DFT results

Crystal & Space group & Theory & Remark & Formation energy from the elements [eV atom⁻¹] \\
\hline
Pd$_3$MoW$_2$Si$_3$ & I4mm, no. 107 & optB88-vdW & doubtful: it includes the strain energy of another functional's geometry & 0.06 \\
Pd2GeSi & P21/m & DFT (PBE) & doubtful: it includes the strain energy of another functional's geometry & -0.48 \\
Pb3HfSn2O9 & Cmmm & DFT (PBEsol) & - & -1.86 \\
GeSb$_2$S$_2$Te$_2$ & R3m, no. 160 & rev-vdW-DF2 & - & -0.03 \\